Simulation summary

Formula, Space group, System, Method, E_vac − E_F [eV], expt.
(100)-oriented Cu2Sb-type manganese aluminum germanide surface, #129, -, r2SCAN, 4.6, -
(11-20)-oriented intermetallic Sc3OsCu2 surface, #164, -, r2SCAN, 3.6, -
tantalum monoboride (TaB), #63, (010) slab, r2SCAN, 4.8, TaB (Cmcm): work function = 2.89 eV
tantalum gallium carbide (Ta5Ga2C3), #166, (01-12) slab, r2SCAN, 3.9, -
Ti5Sn3O, P63/mcm, (0001) surface, r2SCAN, 3.4, -
TiTaSi, Fddd, (011) surface, r2SCAN, 3.7, -
(111)-oriented antiperovskite Co3SnC surface, -, -, r2SCAN, 4.9, -
(100)-oriented intermetallic Ti2Ni surface, #227, -, r2SCAN, 3.7, -
Zr5Te4, I4/m, (120) surface, r2SCAN, 3.5, -
(105)-oriented intermetallic Fe8Pt surface, #139, -, r2SCAN, 4.3, -
(201)-oriented intermetallic ThCo2Ni3 surface, #65, -, r2SCAN, 4.0, -
trinickel boride (Ni3B), #62, "(120) slab, ISPIN = 1", r2SCAN, 4.8, -
strontium cobalt nitride (SrCoN), #131, (100) slab, r2SCAN, 2.4, -
lanthanum germanide (La3Ge), #86, (120) slab, PBEsol, 3.0, -
cesium molybdenum iodide (Cs2MoI6), #225, (110) slab, r²SCAN+rVV10, 5.7, -
Pd15Cu4Cd, P4/mmm, (113) surface, r2SCAN, 4.9, -
(110)-oriented A15 Ti3Au surface, -, -, r2SCAN, 3.9, -
Ba2Ni5Ge4, C2/m, "(001) surface, no spin", r2SCAN, 2.0, -
barium manganese germanide (BaMn2Ge2), #139, (103) slab, r2SCAN, 3.4, -
manganese cobalt gallium germanide (Mn6Co6Ga3Ge), #166, (11-26) slab, r2SCAN, 4.2, -
(11-2)-oriented La3Ge2Si2 surface, #12, -, r2SCAN, 3.6, -
(10-12)-oriented intermetallic Y2MnRu3 surface, #194, -, r2SCAN, 3.2, -
YPtCu, Pnma, (210) surface, r2SCAN, 3.5, -
(210)-oriented intermetallic Zr2Co2Zn surface, #127, -, r2SCAN, 3.5, -